Compound	System	Theory	Remark	Result
amorphous SiO₂ surface with OSiMe3 and OH coverages of 2.1 and 2.1 nm⁻², respectively	etch step (*O)3Si(OSi(CH3)3) + HF(g) + NH3(g) → (*O)3SiF + NH3(g) + Si(CH3)3(OH)(g) (HF replacing OSi(CH3)3, with NH3 as the proton's relay), reaction site: Si, initial bonds to O: 1.59, 1.61, 1.65 and 1.65 Å, bond broken: 1.59 Å, cell area: 1.45 nm²	HSE06-D3(BJ)//r2SCAN+rVV10 with a ωB97M-V cluster correction	not checked against measurements; one patch of a glass that a learned potential made; one site of one small amorphous model	co-adsorption energy of both molecules before reaction (negative if bound) -1.31 eV; reaction energy (from the separated reactants to the separated products) 0.14 eV; reaction energy (from the separated reactants to the adsorbed products, before desorption) -0.63 eV; desorption energy of both gaseous products 0.77 eV
a-Si₃N₄ (NH₂ areal density = 4.3 nm⁻², NH areal density = 4.3 nm⁻²)	etch step (*N)2(*NH)SiF + HF(g) + H2O(g) → (*N)(*NH)SiF2 + *NH + H2O(g) (HF breaking the Si-N back bond (to *N), with H2O as the proton's relay), cleavage of the 1.78 Å bond of the Si initially coordinated by F at 1.61 Å and N at 1.70, 1.78 and 1.82 Å, cell area 1.16 nm²	RPBE//r2SCAN+rVV10	not checked against measurements; one patch of a glass that a learned potential made; one site of one small amorphous model; the surface is metastable, as it has a lower form	co-adsorption energy of both molecules before reaction (negative if bound) -0.93 eV